Simulation summary

Compound; Symmetry; Case; Method; DOS within ~0.4 eV of EF [states/eV per atom]
HfCuAl₅; P4/mmm, #123; zinc substitutional on copper (Zn_Cu), 1 in 4; vdW-DF2; 0.422